DFT results

According to DD-PBE0 on HSE06 geometries, Ti at an interstitial site in hexagonal GaN (charge +1, spin 3/2, about C3v symmetry, nucleus: Ga with 4 N at 1.84 to 2.05 Å and 1 Ti at 2.34 Å, 2.34 Å from the atom with the most spin, mean of 3 alike) (remark: the ground state is unsure; the isotropic part lacks core polarization) has a gallium-69 contact hyperfine constant of 58.6 MHz and a b(⁶⁹Ga) (axial hf term, A∥ = a + 2b) of 6.43 MHz.

According to DD-PBE0 on HSE06 geometries, a vacancy of As next to interstitial H in zinc-blende GaAs [F-43m] (charge -1, spin 1/2, about C1 symmetry, nucleus: Ga with 1 H at 1.58 Å and 3 As at 2.44 to 2.47 Å, 3.92 Å from the atom with the most spin) (remark: this charge is never the stable one; the isotropic part lacks core polarization) has a gallium-69 contact hyperfine constant of 114 MHz and a b(⁶⁹Ga) (axial hf term, A∥ = a + 2b) of 7.18 MHz.

At the PBEsol on HSE06 geometries level, a defect pair of a F dopant on an O site and a N dopant on an O site in ZnGaInO4 [P2/m] (Ga and Zn ordered in rows, charge +1, spin 1/2, on the O site with 2 Ga and 2 Zn at a mean 2.03 Å and the O site with 3 In and 1 Zn at a mean 2.12 Å, about Cs symmetry, nucleus: Ga with 4 O at 1.87 to 2.21 Å and 1 N at 1.92 Å, 1.92 Å from the atom with the most spin, mean of 2 alike) (remark: the isotropic part lacks core polarization) shows a gallium-69 contact hyperfine constant of -114 MHz and a b(⁶⁹Ga) (axial hf term, A∥ = a + 2b) of 1.23 MHz.

According to PBEsol on HSE06 geometries, Al on Ga's site next to interstitial O in β-Ga2O3 [C2/m] (charge -1, spin 1/2, on the Ga site with 6 O at a mean 2.00 Å, about C1 symmetry, nucleus: Ga with 6 O at 1.93 to 2.19 Å, 2.49 Å from the atom with the most spin) (remark: this charge is never the stable one; the isotropic part lacks core polarization) has a gallium-69 contact hyperfine constant of -27.5 MHz and a b(⁶⁹Ga) (axial hf term, A∥ = a + 2b) of -0.58 MHz.